Simulation summary

- monoclinic calcium lanthanum titanium oxide Ca<sub>3</sub>LaTi<sub>4</sub>O<sub>12</sub> (Pm, #6): SG4 density of electronic states g(E) within roughly 0.4 eV on either side of the Fermi level 0.210 states/eV per atom
- hexagonal Nb<sub>12</sub>AlSi<sub>5</sub>C<sub>6</sub> (P-62m, #189): vdW-DF-C09 (remark: doubtful: the average over energy may be far from the value at the Fermi level itself, and can even change the other way) density of electronic states g(E) within roughly 0.4 eV on either side of the Fermi level 0.393 states/eV per atom
- rhombohedral Y<sub>6</sub>Cu<sub>18</sub>ZnGa<sub>11</sub> intermetallic (R32, #155): DFT (LDA) density of electronic states g(E) within roughly 0.4 eV on either side of the Fermi level 0.486 states/eV per atom
- monoclinic Ti<sub>3</sub>Bi intermetallic (C2, #5), neutral Va<sub>Ti</sub> (11-fold site), 32-atom supercell: DFT-PBEsol density of electronic states g(E) within roughly 0.4 eV on either side of the Fermi level 1.159 states/eV per atom
- enargite-type Cu<sub>3</sub>SbS<sub>4</sub>: r2SCAN-L density of electronic states g(E) within roughly 0.4 eV on either side of the Fermi level 0.321 states/eV per atom
- hexagonal titanium zinc nitride Ti<sub>2</sub>ZnN (P6<sub>3</sub>/mmc, #194), Mo<sub>Ti</sub>, 1 in every 16 substituted: r2SCAN+SOC density of electronic states g(E) within roughly 0.4 eV on either side of the Fermi level 0.496 states/eV per atom
- WTi3O8 (Immm), neutral Ti vacancy (site 2 of 2), 36-atom cell: DFT (LDA) density of electronic states g(E) within roughly 0.4 eV on either side of the Fermi level 0.363 states/eV per atom, total magnetic moment per cell 0.006 μ_B, largest atomic spin magnetic moment 0.001 μ_B
- Cu₄LaSc (No. 191): DFT-PBEsol density of electronic states g(E) within roughly 0.4 eV on either side of the Fermi level 0.688 states/eV per atom
- cubic Nb<sub>6</sub>RuAu intermetallic (Pm-3, #200), Li<sub>Au</sub>, 1 in every 4 substituted: DFT-PBEsol density of electronic states g(E) within roughly 0.4 eV on either side of the Fermi level 0.805 states/eV per atom
- monoclinic Hf<sub>2</sub>Mo<sub>4</sub>CN<sub>5</sub> (C2, #5), neutral Va<sub>N</sub> (site 2 of 3), 36-atom supercell: DFT-r2SCAN density of electronic states g(E) within roughly 0.4 eV on either side of the Fermi level 0.377 states/eV per atom
- orthorhombic LuPtAl intermetallic (Pnma, #62): r2SCAN+SOC density of electronic states g(E) within roughly 0.4 eV on either side of the Fermi level 0.431 states/eV per atom
- LaRh2NiB (P2/m): SOGGA density of electronic states g(E) within roughly 0.4 eV on either side of the Fermi level 0.236 states/eV per atom
- orthorhombic Ba<sub>2</sub>Pt<sub>3</sub>Ga intermetallic (Pmm2, #25), neutral Va<sub>Ba</sub> (next to 4 Ga and 8 Pt), 24-atom supercell: DFT-PBEsol density of electronic states g(E) within roughly 0.4 eV on either side of the Fermi level 0.511 states/eV per atom
- triclinic hafnium tantalum molybdenum carbide Hf<sub>2</sub>Ta<sub>5</sub>MoC<sub>6</sub> (P1, #1): DFT-PBEsol density of electronic states g(E) within roughly 0.4 eV on either side of the Fermi level 0.297 states/eV per atom
- cubic AuCu<sub>4</sub>Sn intermetallic (F-43m, #216), Ga<sub>Sn</sub>, 1 in every 4 substituted: r2SCAN+SOC density of electronic states g(E) within roughly 0.4 eV on either side of the Fermi level 0.356 states/eV per atom
- orthorhombic tin zinc chromium selenide SnZnCrSe<sub>4</sub> (Imma, #74), In<sub>Sn</sub>, 1 in every 4 substituted: DFT-r2SCAN density of electronic states g(E) within roughly 0.4 eV on either side of the Fermi level 0.281 states/eV per atom, spin polarization near E<sub>F</sub> 35.91 %, total magnetic moment per cell 11.75 μ_B, largest atomic spin magnetic moment 3.161 μ_B
- rhombohedral magnesium vanadium fluoride MgVF<sub>6</sub> (R-3, #148), neutral vanadium on the Mg site, 32-atom supercell: DFT-r2SCAN (remark: doubtful: the run may have ended in a false, metastable or unconverged electronic or spin state) density of electronic states g(E) within roughly 0.4 eV on either side of the Fermi level 0.290 states/eV per atom
- tetragonal NbVAl<sub>6</sub> intermetallic (P4/mmm, #123), W<sub>V</sub>, 1 in every 4 substituted: BEEF-vdW density of electronic states g(E) within roughly 0.4 eV on either side of the Fermi level 0.238 states/eV per atom
- Li2WF6 (P-31m), neutral W-on-Li antisite, 27-atom cell: rVV10 density of electronic states g(E) within roughly 0.4 eV on either side of the Fermi level 0.825 states/eV per atom
- triclinic magnesium palladium arsenide MgPd<sub>4</sub>As<sub>2</sub> (P1, #1): DFT (LDA) density of electronic states g(E) within roughly 0.4 eV on either side of the Fermi level 0.403 states/eV per atom
- hexagonal tantalum niobium nitride Ta<sub>2</sub>NbN<sub>3</sub> (P6<sub>3</sub>/mmc, #194), neutral B<sub>i</sub>, 48-atom supercell: TM density of electronic states g(E) within roughly 0.4 eV on either side of the Fermi level 0.302 states/eV per atom
- monoclinic Ni<sub>2</sub>Cu<sub>3</sub>AlIn<sub>4</sub> intermetallic (Cm, #8): DFT (LDA) density of electronic states g(E) within roughly 0.4 eV on either side of the Fermi level 0.332 states/eV per atom
- titanium molybdenum selenide TiMoSe<sub>4</sub>, 2D slab: v2-sregTM density of electronic states g(E) within roughly 0.4 eV on either side of the Fermi level 0.591 states/eV per atom
- hexagonal BaPt<sub>4</sub>In<sub>6</sub> intermetallic (P-6m2, #187), Ga<sub>In</sub> (12-fold site), 1 in every 18 substituted: DFT-HSE06 density of electronic states g(E) within roughly 0.4 eV on either side of the Fermi level 0.285 states/eV per atom